Calculated properties

formula  symmetry  case  method  remark  result
Cd2PCl  -  sheet, +2.4% uniaxial strain in its plane, at right angles to a shortest lattice vector  PBE  -  average nearest-neighbour interatomic distance 2.564 Å; thickness t measured between outermost atomic centres 3.802 Å; distance from chlorine to the closest atom in its first coordination shell 2.751 Å; first-shell Cl bond distance (max.) 2.840 Å; lateral strain ε_lat (in-plane) -1.677 %
YScGa2N4 (yttrium scandium gallium nitride)  No. 166  -  PET-MAD-S 1.6 (machine-learned potential)  -  bulk modulus 203 GPa
L12 Au3Pd  -  +3% axial strain in the [001] direction  PET-OMat-S (machine-learned potential)  without LO-TO splitting  highest optical phonon frequency at Γ 158 cm-1
Rb2TaNbO6 (rubidium tantalum niobium oxide)  No. 25  -  PBEsol  -  average volume per atom 13 Å^3/atom
ordered Sn0.25Si0.25Ge0.5  No. 160  under biaxial strain of +2.4% in the (0001) plane  MACE-MPA-0 (machine-learned potential)  -  strain energy 9.339 meV/atom; average in-plane stress (σxx + σyy)/2 (tensile > 0) 2.372 GPa
titanium disulfide (TiS2)  No. 164  (0001) biaxial strain, ε∥ = +3%, ε⊥ = 0  PBEsol  -  average band velocity magnitude at EF 2.757 10⁵ m/s
MnCa2O3F  No. 129  -  PBE+U  -  formation enthalpy -3.0 eV atom⁻¹
Zn5S2SeTe2  No. 119  -  Stillinger-Weber (force field)  without LO-TO splitting  highest optical phonon frequency at Γ 425 cm-1